Compound; System; Functional; Remark; Result
H3PO4-mediated hydrolysis of the Si-O bond in the Si(CH2OH)(OH)2-OSiH3 cluster (low-k film or silane monolayer model) in aqueous solution; with 3 extra explicit water molecules and 1 M etchant, via an associative route; r²SCAN-D4/SMD//B3LYP-D4; this method missed its lab check; "ΔG‡(25 °C, largest rise from reactants or any earlier minimum) 64.4 kJ mol⁻¹; log10 k (Eyring, per bond, k in s⁻¹, 25 °C, 1 M etchant) 1.5"
S at the (20-21)[1-210] symmetric tilt grain boundary in hcp Ru; substituting for Ru 1.2 Å from the boundary plane, one solute atom per 0.72 nm²; DFT (r2SCAN); this method missed its lab check; segregation energy relative to a substitutional site in bulk Ru (negative = favorable segregation) -1.59 eV
H2O2 + bare wurtzite ZnO(10-10) system; adsorbed without dissociation, 0.75/nm²; RPBE-D3//r²SCAN+rVV10; -; adsorption energy (negative if bound) -1.49 eV
tetragonal (P42/nmc) phase of HfO2 doped with Lu on 6.25% of cation sites, with 1.56% of the O sites vacant for charge compensation; film constrained in plane to the (001) net of the polar phase, biaxially strained by +2%, own lowest-energy orientation, alloy modeled by one Hf30Lu2O63 SQS; DFT (r2SCAN); "not checked against measurements; the tetragonal cell is distorted, and is tetragonal only on average"; one third of the trace of the optical dielectric tensor 4.51
gaseous Cr(C17H23)2 (C17H23 has SMILES CC(C)(C)c1c[c-](C(C)(C)C)c2ccccc12); derived from the crystal (space group P21/c, 4 formula units per primitive cell); r²SCAN on an unrelaxed geometry taken from a crystal; -; "energy difference E(S = 2) minus E(S = 1) 47 kJ mol⁻¹; energy difference E(S = 0) minus E(S = 1) 105 kJ mol⁻¹"
C2 adsorbed on Rh(211) with a precoverage of 3.7 CHC nm⁻²; lateral cell area: 1.07 nm²; r²SCAN+rVV10//rev-vdW-DF2; "the same calculation in rev-vdW-DF2 missed its lab check on clean surfaces; the slab's lower magnetic state isn't used"; "reaction energy of formation from gaseous CH4 and gaseous H2 3.85 eV; shift in adsorption energy vs. the clean surface (positive if weaker) 1.26 eV"
reaction Ir(acac)3(g) + 3 chd(g) → Ir(s) + 7/2 C6H6(g) + 6 CH3CHO(g); acac: acetylacetonate, chd: 1,3-cyclohexadiene; ωB97M-V with measured sublimation enthalpies; this method missed its lab check; ΔH_rxn(298 K) 0.31 eV
Si–N bond cleavage in Si(CH3)2(NH2)-NHSiH3 (SiCN cluster model) by HF with HCl in aqueous solution; reactants plus 3 explicit H2O, preformed etchant complex conc. 1 M, associative mechanism; ωB97M-V/C-PCM//B3LYP-D4; "this method missed its lab check; the change with temperature is unreliable; ωB97M-V's Si-N barriers are far below those from measured etch rates"; decadic logarithm of the Eyring–Polanyi rate per bond in s⁻¹ at 80 °C with the pre-formed etchant complex at 1 mol dm⁻³ 7.0